First-principles data

formula & space group & case & theory & result \\
\hline
ZrRuZn & P-62m & - & optB86b-vdW & density of states within about 0.2 eV of the Fermi energy 0.690 states/eV per atom \\
cubic ZnCuAuZr & F$\bar{4}$3m & - & LDA & density of states within about 0.2 eV of the Fermi energy 0.327 states/eV per atom; Fermi-surface average of v$_F$ 5.523 10⁵ m/s \\
hexagonal Ga$_2$PdPtTi$_2$ & P$\bar{6}$m2 & at p = 16 GPa & HSE06 & density of states within about 0.2 eV of the Fermi energy 0.380 states/eV per atom \\
rhombohedral Al$_3$GaHf$_2$ & R$\bar{3}$m & - & LDA & density of states within about 0.2 eV of the Fermi energy 0.356 states/eV per atom \\